First-principles data

| formula | symmetry | method | plasma energy [eV] | rms Fermi velocity ⟨v_F²⟩^(1/2) [×10⁵ m/s] | bulk resistivity × electron mean free path [×10⁻¹⁶ Ω m²] | lowest plasma frequency ω_p [eV] | plasma frequency along the direction where it is highest [eV] | resistivity–mean free path product along the best axis [×10⁻¹⁶ Ω m²] |
|---|---|---|---|---|---|---|---|---|
| La8RhIn3 | No. 186 | DFT (r2SCAN) | 1.09 | 1.97 | 87.9 | 1.00 | 1.26 | 68.2 |
| CaFe4Sn6 | No. 42 | DFT (r2SCAN) | 1.62 | 2.02 | 41.3 | 1.08 | 2.06 | 26.5 |
| Sc2TiRh5B2 | No. 127 | DFT (r2SCAN) | 3.33 | 5.18 | 23.9 | 1.13 | 5.55 | 8.87 |
| Ta4Mo | No. 87 | DFT (r2SCAN) | 6.00 | 4.86 | 6.96 | 5.32 | 7.17 | 4.91 |
| CeNiP | P63/mmc | DFT (r2SCAN) | 1.14 | 1.10 | 57.2 | 0.71 | 1.30 | 47.4 |
| Rh4Cu3 | No. 139 | DFT (r2SCAN) | 4.99 | 3.41 | 7.79 | 4.45 | 5.23 | 6.90 |
| TiVZn6 | P-6m2 | DFT (r2SCAN) | 2.35 | 2.49 | 27.2 | 2.34 | 2.36 | 21.2 |
| Ca3Y5S8 | No. 166 | DFT (r2SCAN) | 4.38 | 6.76 | 18.5 | 4.05 | 4.53 | 17.3 |
| BaPdBi | No. 187 | r2SCAN+rVV10 | 4.01 | 5.24 | 18.4 | 2.00 | 4.70 | 14.4 |
| Sr2Pt3AlSi4 | No. 115 | DFT (r2SCAN) | 4.91 | 7.13 | 14.9 | 3.40 | 5.52 | 12.1 |
| Sr4PdAg2 | No. 12 | DFT (r2SCAN) | 2.93 | 5.25 | 32.0 | 2.51 | 3.17 | 28.3 |
| Y3Ge2S | Immm | DFT (r2SCAN) | 3.49 | 5.19 | 22.3 | 2.75 | 3.89 | 19.0 |
| La5Pd2Ge | No. 140 | DFT (r2SCAN) | 2.10 | 2.44 | 29.3 | 1.48 | 2.35 | 24.1 |
| HfRhAl2 | No. 63 | DFT (r2SCAN) | 4.07 | 4.78 | 16.0 | 2.97 | 5.04 | 11.0 |
| Zr3Fe8Sn | No. 160 | DFT (r2SCAN) | 1.92 | 2.52 | 36.7 | 1.91 | 1.95 | 35.6 |
| La3Rh7Pt2 | No. 166 | DFT (r2SCAN) | 3.12 | 3.13 | 16.9 | 2.80 | 3.27 | 16.0 |